Computed values

At the WC level, MnVAsBi (No. 156) (at the lattice parameters of MnVAsSb) shows a net moment of 0.9 μB/atom.

At the hybrid DFT (HSE06) level, ordered Rb0.5K0.5DyS2 (No. 12) shows a net moment of 1.2 μB/atom.

At the DFT (PBE) level, bcc Fe shows a net moment of 2.2 μB/atom. Measurements on it find a saturation moment per atom of 2.2 μB (bcc, 0 K).

At the DFT (PBE) level, Cd2MnZnSe4 (Cm) (on the lattice of Cd2MnZnS4) shows a net moment of 0.6 μB/atom.

According to DFT (PBEsol), CaTiCd4Sb4 (P2/m) (+2.4% uniaxial strain along [010], other dimensions held) has a net moment of 0.2 μB/atom.

At the DFT (PBE) level, CrMn3Te4 (No. 12) shows a net moment of 0.1 μB/atom.

At the DFT (LDA) level, TiReFeCo (No. 99) (remark: doubtful) shows a net moment of 0.5 μB/atom.

At the LAK level, RuCo3 (R-3m) shows a net moment of 1.7 μB/atom.

According to DFT (r2SCAN), AgV3O2F6 (No. 14) has a net moment of 0.5 μB/atom.

According to DFT (r2SCAN), Fe3Co2Mn (P-3m1) has a net moment of 2.4 μB/atom.

At the DFT (r2SCAN) level, thortveitite-type Mn2P2O7 (No. 12) (at 3 GPa) shows a net moment of 0.9 μB/atom.

At the RPBE level, CoIn2 (No. 139) shows a net moment of 0.3 μB/atom.